Within ωB97X-D3(BJ), the gas-phase reaction Mo(MeCp)(CO)2(NO) + SiH(NH2)3 → MoH(CO)2(NO) + Si(NH2)3(cyclo[C(CH3)CHCHCHCH]) (second reactant: a molecular model of a hydride on nitride; surface modeled: silicon nitride) is found to have a Mo-H distance (new bond in the first product) of 1.79 Å, a Mo-H Mayer bond order (new bond in the first product) of 0.90, a Hirshfeld charge on the Mo in the first product of 0.47 e, a Si-C distance (new bond in the second product) of 1.92 Å, a Si-C Mayer bond order (new bond in the second product) of 0.86 and a Hirshfeld charge on the Si in the second product of 0.45 e.

Within rev-vdW-DF2, a 5-atom Sb cluster on single-layer hexagonal BN (lowest-energy geometry found, no chemical reaction with the support) (remark: the same calculation in r2SCAN+rVV10 missed its lab check) is found to have a binding energy per atom against isolated adatoms (positive if bound) of 2.20 eV, an energy to detach one atom as an isolated adatom of 1.57 eV, a binding energy per atom against free atoms (positive if bound) of 2.38 eV and an energy to split into adsorbed clusters of 3 and 2 atoms of 2.12 eV.

A Zn atom (bonded to 4 O; 3.67 Å from the defect) at an O vacancy (charge 0; the missing O was bonded to 1 In and 3 Zn; nearest metals In at 1.5 Å, Zn at 1.7 Å, Zn at 2.4 Å, Zn at 2.4 Å and In at 3.4 Å) in amorphous InZnO_x (In/Zn = 1/1) was studied in LAK on r2SCAN geometries (remark: such values missed their lab check; a learned potential made the glass), where its quadrupole coupling C_Q of ⁶⁷Zn equals -15.4 MHz.

Within r2SCAN+rVV10//rev-vdW-DF2, Mo(C6H6)2 adsorbed on Mo(110) already carrying 11.4 O adatoms per square nanometre (A = 1.75 nm²) (remark: the same calculation in rev-vdW-DF2 missed its lab check on clean surfaces; includes a transfer of charge that depends on the cell, and is probably overstated; the layer has a lower arrangement that the search missed) is found to have an adsorption energy (negative if bound) of -2.13 eV.

the solution-phase equilibrium [CrCl2(H2O)4]⁺ ⇄ [CrCl2(OH)(H2O)3] + H⁺ (solvent: water) was studied in PBE0-D3(BJ)/SMD//B3LYP-D4 with no outer waters and a literature proton hydration energy (remark: the same calculation in ωB97M-V/SMD missed its lab check; the method's mean absolute error on like measurements is 4.1 log units), where its pKa at 25 °C equals 3.9.

Within r2SCAN, Sn on Hf's site next to interstitial H in monoclinic HfO2 [P21/c] (charge -1, C1 symmetry, local vibrational mode: the highest of 3) is found to have an isotope shift of the harmonic wavenumber (D in place of the defect's H) of -408.4 cm-1 and a harmonic H/D wavenumber ratio (D in place of the defect's H) of 1.392.

the gas-phase reaction NbCl4(OiPr) → NbCl4 + OiPr was studied in ωB97M(2)//PBE0-D3(BJ) (remark: not checked against measurements), where its bond dissociation enthalpy at 298 K equals 344.2 kJ/mol.

Within transition-state theory on PBE0-D3(BJ), the gas-phase reaction In(NEtMe)3 + H2O → In(NEtMe)2(OH) + HNEtMe (remark: not checked against measurements; the saddle lies below the separated products; the reactants first form a complex; the barrier from the reactants' complex may be much higher; at the collision or kT/h limit) is found to have a log10 of the rate per molecule in s⁻¹ under 100 Pa of the co-reactant (200 °C) of 7.0.

wurtzite Al0.958B0.042N, 180° domain wall, (11-20) wall plane ((11-20) armchair IDB, one 240-site random-alloy cell) was studied in r2SCAN on r2SCAN+rVV10 geometries (remark: not checked against measurements), where its wall energy equals 296 mJ/m² and its mean barrier for the wall to move one step, held flat equals 284 mJ/m².

The band of the O-H stretch of OH bonded to Al (3 modes per cell) on amorphous Al2O3 with 7.2 OH/nm² (simulation cell of 1.1 nm²) was studied in PBEsol (remark: not checked against measurements; one small patch, and a learned potential made the glass), where its infrared intensity (per cell, field normal to the surface) equals 46 km/mol.

S substitution for Si at the (101) TB in MnP-type NiSi (1 solute atom per 1.01 nm²) was studied in RPBE (remark: not checked against measurements; the fracture surfaces are metastable), where its Rice-Wang change in the work of separation per solute atom (negative if embrittling) (solute left where the cleavage finds it) equals -1.55 eV.

Substitutional tantalum on the aluminum site in AlN (q = +2) was studied in r2SCAN, where its distance from Ta to N (the 3 nearest N) equals 1.94 Å, its stretching force constant between Ta and N (the 3 nearest N) equals 20.6 eV/Å², its distance from Ta to N (the 4th nearest N) equals 1.95 Å and its stretching force constant between Ta and N (the 4th nearest N) equals 18.3 eV/Å².

A free-standing (110) nanofilm (thickness 4 nm) of cubic AlRh [Pm-3m] (19 atomic layers thick, [1-10] transport direction, T = 300 K) was studied in PBEsol + non-self-consistent spin-orbit coupling on rescaled r2SCAN geometries (remark: not checked against measurements), where its ballistic conductance per width equals 18.7 G₀/nm, its ballistic conductance per cross-sectional area equals 0.363 ×10¹⁵ S/m², its ratio to the bulk's ballistic conductance per area equals 0.861 and its ratio to the bulk's conductivity (at the same constant relaxation time) equals 0.725.

Within r2SCAN on r2SCAN+rVV10 geometries, a surface O atom (bonded to H and Si, and to B of the adsorbate; donating an H bond to O; level with the adsorbate-free surface's top heavy atom) beside intact adsorbed BCl3 on (0001) face of low quartz (α-SiO2), terminated by geminal silanols at 9.7 per nm² (adsorbate coverage of 0.70 per nm²) is found to have a Bader charge of O (ground state) of -1.55 e and a Bader charge of O (with the core hole, counting its charge) of -0.94 e.

Within transition-state theory on r2SCAN+rVV10, bis(ethylcyclopentadienyl)ruthenium adsorbed on a full inhibitor layer of pivalic acid (bound by tBuCOOH + NH2* → C5H9O2* + NH3; 3.4 per nm²), less one molecule per cell, on a-Si3N4 with 4.3 NH2/nm² and 4.3 NH/nm² (supercell area of 1.16 nm²) (remark: not checked against measurements; one patch of a glass that a learned potential made; the slab has a lower form; with estimated vibrations) is found to have a Arrhenius activation energy of molecular desorption (250 °C) of 0.73 eV, a log10 of the prefactor of molecular desorption in s⁻¹ (250 °C) of 18.2, a log10 of the rate constant of molecular desorption in s⁻¹ (150 °C) of 9.5, a log10 of the rate constant of molecular desorption in s⁻¹ (250 °C) of 11.2 and a log10 of the rate constant of molecular desorption in s⁻¹ (350 °C) of 12.3.

A platinum substitutional adjacent to a vacancy in Ir (lowest-energy state along the hop path) was studied in PBEsol (remark: this method missed its lab check), where its lowest principal value of the elastic dipole (positive if it expands the crystal) equals -10.8 eV, its middle principal value of the elastic dipole (positive if it expands the crystal) equals -10.4 eV and its highest principal value of the elastic dipole (positive if it expands the crystal) equals -10.3 eV.

Within r2SCAN + Boltzmann transport with a constant mean free path, tetragonal Ag5RbSe3 [P4/nbm] (geometry optimized at the r²SCAN level) (remark: this method missed its lab check; its Fermi surface is small, so slight doping could change this greatly; the bands' parts of the mean Hall coefficient nearly cancel, so unequal scattering could change even its sign; so anisotropic that a polycrystal's value can lie far from the mean) is found to have an apparent carrier density from the size of the mean Hall coefficient at 295 K of 0.0588 ×10²² cm⁻³ and a Hall mobility at 295 K per nm of mean free path of 2.33 cm²/(V s).

Within r2SCAN-D4//PBE0-D3(BJ), the gas-phase reaction TiCp(NMe2)3 + NH3 → Ti(NH2)(NMe2)3 + CpH (remark: not checked against measurements; the barrier from the reactants' complex may be much higher) is found to have an activation enthalpy at 298 K (one step, from separated reactants) of 92.3 kJ/mol.

the reaction CCN* → CN* + C* on Si-terminated IrSi(011) (axes b < a < c) was studied in optB88-vdW//rev-vdW-DF2 (remark: the same calculation in rev-vdW-DF2 missed its lab check), where its activation barrier from the adsorbed reactant equals 1.61 eV.

Within transition-state theory on optB88-vdW//r2SCAN+rVV10 (no better than guessing on published processes), the initial uptake of bis(tert-butylimido)bis(dimethylamido)molybdenum after the inhibitor aniline (100 Pa; a layer with a one-molecule gap in each cell wherever it stays) on clean Mo(110) vs. a-Si3N4, σ(NH2) = 4.3 nm⁻², σ(NH) = 4.3 nm⁻² (precursor pressure of 10 Pa) (remark: r2SCAN+rVV10 missed its lab check on sticking probabilities; first steps on ideal surfaces, not a film's selectivity; one patch of a glass that a learned potential made; the slab has a lower form; this approach missed its lab check on selectivity; uptake on Mo(110) is rough) is found to have a log10 of the uptake rate on Mo(110) over that on Si3N4 (150 °C) of 2.0.

A cobalt substitutional in Si (net spin moment: 1 μB for charge 0, 2 μB for charge -1) was studied in HSE06 + one-dimensional multiphonon theory (remark: may be a broken-symmetry spin state; from an extrapolated curve; other routes probably dominate; such values missed their lab check badly, and real capture can be far faster), where its direct multiphonon capture cross-section at 300 K (electron capture at charge 0) equals 2.1e-21 cm², its direct multiphonon capture cross-section at 150 K (electron capture at charge 0) equals 1e-23 cm², its direct multiphonon capture cross-section at 450 K (electron capture at charge 0) equals 5e-20 cm², its direct multiphonon capture coefficient at 300 K (electron capture at charge 0) equals 4.3e-14 cm³/s, its activation energy of the capture cross-section near 300 K (electron capture at charge 0) equals 0.21 eV and its direct multiphonon capture cross-section at 300 K (hole capture at charge -1) equals 1.6e-18 cm².

Within r2SCAN with HSE06 band edges, interstitial Ti in cubic BAs [F-43m] (remark: a lower state may be missing; a charge may not be stable) is found to have a highest stable charge of 2 e.

Vacancy-mediated migration of ruthenium in cubic TiN [Fm-3m] (N sublattice, paired with V_N, rich limits at the elemental references or the onset of spontaneous vacancy formation, other compounds not considered) was studied in PBEsol on r2SCAN geometries (remark: the same calculation in r2SCAN missed its lab check; diffusion in real samples may be far faster), where its activation energy of diffusion with equilibrium vacancies (Ti-rich) equals 2.67 eV and its activation energy of diffusion with equilibrium vacancies (N-rich) equals 5.21 eV.

Within r2SCAN, Si on O's site in wurtzite ZnO [P63mc] is found to have a distance from the Si atom to its nearest neighbour, O (charge +4) of 1.65 Å, a displacement of the Si atom from the lattice site (charge +4) of 2.14 Å, a distance from the Si atom to its nearest neighbour, O (charge +2) of 1.65 Å and a displacement of the Si atom from the lattice site (charge +2) of 2.60 Å.

Within PBE0-D3(BJ)//ωB97X-D3(BJ), SiCl4 + SiH2I2 → SiCl3I + SiH2ClI (gas-phase ligand exchange) (remark: not checked against measurements) is found to have an activation enthalpy at 298 K (from separated reactants, singlet path) of 165.0 kJ/mol.

Within HSE06 on r2SCAN geometries, a Ga atom (bonded to 4 O at 1.85 to 1.87 Å) in a-In–Ga–Zn–O with cation ratio In:Ga:Zn = 1:1:2 (no defects, quench #3) (remark: such values missed their lab check; a learned potential made the glass) is found to have a quadrupole coupling C_Q of ⁷¹Ga of -7.2 MHz.

Within PBEsol on HSE06 geometries, the model's only O atom bonded to two Si and one Hf in the amorphous SiO2 on the channel's lower face in a stack of Hf0.5Zr0.5O2/SiO2 gate stack on Si(001) (remark: atoms' shifts narrowly missed their lab check; one small model of the interface; includes this model's interface dipole) is found to have an initial-state O 1s binding-energy shift (relative to the mean line inside the amorphous SiO2 on the channel's upper face) of 0.72 eV.

gaseous BMe3(SMe2) was studied in PBE0-D3(BJ), where its dipole moment equals 4.07 D, its HOMO energy equals -7.43 eV, its computed HOMO-LUMO gap equals 7.07 eV, its zero-point energy equals 505.2 kJ/mol, its standard entropy at 298 K equals 425 J/(mol K) and its harmonic wavenumber of the strongest infrared band equals 3084 cm-1.

Within transition-state theory on optB88-vdW//r2SCAN+rVV10, the reaction [C4H9S]* + Ru(EtCp)2 → EtCp* + [C4H9S]Ru(EtCp) (Ru(EtCp)2 = bis(ethylcyclopentadienyl)ruthenium) at a full inhibitor layer of butanethiol (bound by BuSH + OH* → C4H9S* + H2O; 2.7 per nm²), less one molecule per cell, on amorphous TiO2 with 4.1 OH/nm² (1.46 nm² slab cell, gas phase at 10 Pa) (remark: not checked against measurements; a higher saddle may lie on the way; from a constrained structure, not a true saddle; one patch of a glass that a learned potential made; the constraint may raise the top; the products lie above the transition state; with estimated vibrations) is found to have a Arrhenius activation energy of the reaction from the adsorbed state (250 °C) of 2.00 eV, a log10 of the rate constant of the reaction from the adsorbed state in s⁻¹ (250 °C) of -6.5 and a log10 of the reaction probability per collision (250 °C) of -15.3.

an isolated neutral K–Ag atom pair (lowest-energy electronic state found) was studied in scalar-relativistic r2SCAN, where its highest occupied orbital energy (1.2 Å apart) equals -3.55 eV, its highest occupied orbital energy (1.3 Å apart) equals -3.46 eV, its highest occupied orbital energy (1.4 Å apart) equals -3.43 eV, its highest occupied orbital energy (1.5 Å apart) equals -3.43 eV, its highest occupied orbital energy (1.6 Å apart) equals -3.47 eV and its highest occupied orbital energy (1.8 Å apart) equals -3.57 eV.

Within HISS, V_In + H near the interface of a-Al2O3 on bixbyite In2O3(001) (located in bixbyite-type In2O3 at a distance of 3.7 Å from interface 1) (remark: one site in one model; a metastable level in HSE06; the same calculation in HSE06 missed its lab check) is found to have a transition level above valence band of bixbyite In2O3 (+1/0) of 2.33 eV, a transition level above valence band of bixbyite In2O3 (0/-1) of 1.51 eV and a transition level above valence band of bixbyite In2O3 (-1/-2) of 1.92 eV.

The reaction Hf(NEtMe)4 → Hf(NEtMe)3* + NEtMe* (Hf(NEtMe)4 = tetrakis(ethylmethylamido)hafnium) on amorphous WO3 slab with a surface OH density of 4.1 per nm², modeling the native oxide on tungsten (supercell area of 1.46 nm²) was studied in HSE06-D3(BJ)//r2SCAN+rVV10 (remark: not checked against measurements; one patch of a glass that a learned potential made), where its reaction energy (from the separated reactants to the adsorbed products, with the surface annealed) equals -2.21 eV.